Calculations on a freestanding Hf0.5Zr0.5O2 membrane with (001) faces and 6 cation layers, derived from the monoclinic P21/c polymorph (Hf and Zr in alternate planes, 2×1 cell, bare, doped with 1 Ta for Hf and 1 N for O per 53 Å² cell, dopants in the second cation layer at the face with the lower vacuum level before doping) with r2SCAN+rVV10 (remark: not checked against measurements) yield an average ECN of Ta of 5.6, a mean distance from Ta to its bonded neighbours of 2.026 Å, a mean QTAIM charge of Ta of 2.87 e, a ⟨CN⟩(N–cation) of 4, a mean distance from N to its bonded neighbours of 2.170 Å and a mean QTAIM charge of N of -1.64 e.